formula & case & method & remark & in-plane IR intensity per cell (x + y) [km/mol] \\
\hline
α-cristobalite SiO2(101) with a single-silanol density of 4.9 nm⁻² & band of the Si-O stretch of O bonded to Hf and Si (one mode per cell) at the reacting site after the step O-H* + Hf(MeCp)2Me(OMe) → O-Hf(MeCp)2(OMe)* + CH4, cell area 1.6 nm² & DFT-PBEsol & not checked against measurements; another conformer than in r2SCAN+rVV10; the product may have lower forms; rough, from few k-points & 55 \\